Computed values

| Crystal | System | Theory | Remark | Relative energy with respect to the wurtzite film [meV per formula unit] |
|---|---|---|---|---|
| AlN:Zn,Si (16.7 and 16.7 cat%, respectively), layered hexagonal structure with the layers fixed flat | wz (0001) in-plane lattice, ε_∥ = -1%, 1 SQS, Al₃₂Zn₈Si₈N₄₈ | DFT-LDA | not checked against measurements | 553.7 |